amorphous SiO2 with 4.1 OH per nm², H2O adsorbed on a full inhibitor layer of ethanol (bound by EtOH + OH* → C2H5O* + H2O; 3.4 per nm²), 1.45 nm² cell, gas at 10 Pa | transition-state theory on r²SCAN+rVV10 (remark: this method missed its lab check on layers' densities and losses; one patch of a glass that a learned potential made; the slab has a lower form) | log10 of the equilibrium fractional coverage by the intact molecule, ignoring reactions (250 °C) -6.9
bare W(110) surface, MoCl5 adsorbed on a full inhibitor layer of methanesulfonic acid (bound by MeSO3H → CH3SO3* + ½ H2; 6.1 per nm²), less one molecule per cell,, A = 1.48 nm², P = 10 Pa | transition-state theory on rev-vdW-DF2//r²SCAN+rVV10 (remark: not checked against measurements; with estimated vibrations) | log10 of the equilibrium fractional coverage by the intact molecule, ignoring reactions (400 °C) -1.2
a-Si$_3$N$_4$ with 4.3 NH$_2$/nm² and 4.3 NH/nm², trichloro(cyclopentadienyl)hafnium adsorbed, A = 1.16 nm², P = 10 Pa | transition-state theory on r²SCAN+rVV10 (remark: not checked against measurements; one patch of a glass that a learned potential made; the slab has a lower form) | log10 of the equilibrium fractional coverage by the intact molecule, ignoring reactions (250 °C) -2.6
TiN(100) (clean surface), tricarbonyl(2,3-dimethylbutadiene)ruthenium adsorbed on a full inhibitor layer of butylphosphonic acid (bound by BuPO3H2 → PC4H10O3* + ½ H2; 5.6 per nm²), less one molecule per cell,, A = 1.78 nm², P = 10 Pa | transition-state theory on optB88-vdW//r²SCAN+rVV10 (remark: not checked against measurements; its electronic state is in doubt; with estimated vibrations) | log10 of the equilibrium fractional coverage by the intact molecule, ignoring reactions (250 °C) -8.2
bare Ru(0001) surface, tricarbonyl(trimethylenemethane)ruthenium adsorbed on a full inhibitor layer of butanethiol (bound by BuSH → C4H9S* + ½ H2; 5.7 per nm²), less one molecule per cell,, A = 1.57 nm², P = 10 Pa | transition-state theory on r²SCAN+rVV10 (remark: not checked against measurements; the adsorbed precursor has a lower state, perhaps behind a barrier; with estimated vibrations) | log10 of the equilibrium fractional coverage by the intact molecule, ignoring reactions (250 °C) -9.5
OH-terminated amorphous Al$_2$O$_3$ (7.2 OH nm⁻²), HCOOH adsorbed, A = 1.11 nm², P = 10 Pa | transition-state theory on rev-vdW-DF2//r²SCAN+rVV10 (remark: not checked against measurements; includes a surface proton's move; one patch of a glass that a learned potential made; the slab has a lower form) | log10 of the equilibrium fractional coverage by the intact molecule, ignoring reactions (250 °C) -2.6